{"formula": "rhombohedral Ge4SSeTe2", "sg": "R-3m, No. 166", "case": "external pressure of 1.5 GPa", "xc": "r²SCAN", "cell parameter a [angstrom]": 4.036, "lattice parameter c [angstrom]": 39.27, "crystal density [g/cm³]": 5.906, "average nearest-neighbour interatomic distance [angstrom]": 2.810, "mean distance d_avg of the 6 nearest atoms from the Ge site [angstrom]": 2.850}
{"formula": "rhombohedral SrB2PtO6", "sg": "R-3, No. 148", "case": "external pressure of 8 GPa", "xc": "r²SCAN", "cell parameter a [angstrom]": 4.819, "lattice parameter c [angstrom]": 16.23, "crystal density [g/cm³]": 6.110, "average nearest-neighbour interatomic distance [angstrom]": 1.536, "distance from strontium to the closest atom in its first coordination shell [angstrom]": 2.437, "longest Sr–neighbour distance in the first coordination sphere [angstrom]": 2.437}
{"formula": "orthorhombic Sc2HfTe4", "sg": "Cmmm, No. 65", "case": "(001) plane strained biaxially by -1%", "xc": "r²SCAN", "cell parameter a [angstrom]": 8.303, "lattice constant b [angstrom]": 11.43, "lattice parameter c [angstrom]": 4.085, "crystal density [g/cm³]": 6.669, "average nearest-neighbour interatomic distance [angstrom]": 2.883, "distance from tellurium to the closest atom in its first coordination shell [angstrom]": 2.859}
{"formula": "Sn5GeSi4C2", "sg": "Cm", "case": "+2% biaxial strain in the (001) plane", "xc": "r²SCAN", "cell parameter a [angstrom]": 7.009, "lattice constant b [angstrom]": 12.00, "lattice parameter c [angstrom]": 6.833, "crystal density [g/cm³]": 4.938, "average nearest-neighbour interatomic distance [angstrom]": 2.188, "distance from germanium to the closest atom in its first coordination shell [angstrom]": 2.135}
{"formula": "KVOBr3Cl", "sg": "P1", "case": "+0.75% biaxial strain in the (001) plane", "xc": "r²SCAN", "remark": "doubtful: two programs disagree under PBEsol", "cell parameter a [angstrom]": 4.297}
{"formula": "MoWSe4", "sg": "P-6m2", "xc": "r2SCAN+D3(BJ)", "cell parameter a [angstrom]": 3.299, "lattice parameter c [angstrom]": 13.04, "crystal density [g/cm³]": 8.045, "average nearest-neighbour interatomic distance [angstrom]": 2.527, "mean separation ⟨d⟩ between selenium and its 3 closest neighbors [angstrom]": 2.527}
{"formula": "B3 magnesium selenide", "case": "(111) plane strained biaxially by -1.2%", "xc": "r²SCAN", "cell parameter a [angstrom]": 5.910, "crystal density [g/cm³]": 3.325, "average nearest-neighbour interatomic distance [angstrom]": 2.556, "distance from magnesium to the closest atom in its first coordination shell [angstrom]": 2.556, "longest Mg–neighbour distance in the first coordination sphere [angstrom]": 2.568, "strain perpendicular to the (111) plane [%]": 0.920, "measured": "unstrained MgSe (rock salt, Fm-3m): density 4.2 g/cm³"}
{"formula": "tetragonal AgPN2", "sg": "I-42d, No. 122", "xc": "r²SCAN", "cell parameter a [angstrom]": 4.868, "lattice parameter c [angstrom]": 7.447, "crystal density [g/cm³]": 6.279, "average nearest-neighbour interatomic distance [angstrom]": 1.831, "distance from nitrogen to the closest atom in its first coordination shell [angstrom]": 1.642, "longest N–neighbour distance in the first coordination sphere [angstrom]": 1.642}
{"formula": "orthorhombic Ba2Zn4AlGaSn2", "sg": "Amm2, No. 38", "xc": "r²SCAN", "remark": "doubtful: the k-mesh, or the interpolation on it, may be too coarse", "cell parameter a [angstrom]": 6.529, "lattice constant b [angstrom]": 6.565}
{"formula": "trigonal FrRb2Br3", "sg": "P-3m1, No. 164", "xc": "r²SCAN", "cell parameter a [angstrom]": 5.006, "lattice parameter c [angstrom]": 12.39, "crystal density [g/cm³]": 3.915, "average nearest-neighbour interatomic distance [angstrom]": 3.518, "mean separation ⟨d⟩ between bromine and its 6 closest neighbors [angstrom]": 3.554}
{"formula": "trigonal Fe2Ga2S5", "sg": "P-3m1, No. 164", "case": "under uniaxial strain of -1.2% in the [11-20] direction", "xc": "r2SCAN+rVV10", "remark": "not the ground state", "cell parameter a [angstrom]": 3.623, "lattice parameter c [angstrom]": 15.09, "crystal density [g/cm³]": 4.016, "average nearest-neighbour interatomic distance [angstrom]": 2.317, "distance from gallium to the closest atom in its first coordination shell [angstrom]": 2.198, "longest Ga–neighbour distance in the first coordination sphere [angstrom]": 2.331}
{"formula": "monoclinic CdPb5Se6", "sg": "C2/m, No. 12", "xc": "r²SCAN", "cell parameter a [angstrom]": 7.485, "lattice constant b [angstrom]": 12.90, "lattice parameter c [angstrom]": 7.491, "crystal density [g/cm³]": 7.904, "average nearest-neighbour interatomic distance [angstrom]": 2.955, "β (conventional cell) [deg]": 109.6}